Computed values

The lanthanum–sulfur complex (La_Hf–S_O) in monoclinic hafnium(IV) oxide (charge 0, spin 1/2, on the O site with 3 Hf at a mean 2.08 Å, about C1 symmetry, nucleus: S with 2 O at 2.32 to 2.55 Å, 3 Hf at 2.45 to 2.74 Å and 1 La at 2.94 Å, part of the defect and with the most spin) was studied in HSE06 (remark: this charge is never the stable one; the isotropic part lacks core polarization), where its smallest-magnitude principal component of A(³³S) equals -23.0 MHz, its ³³S A-tensor eigenvalue with the middle absolute value equals -23.5 MHz and its largest-magnitude principal component of A(³³S) equals 152 MHz.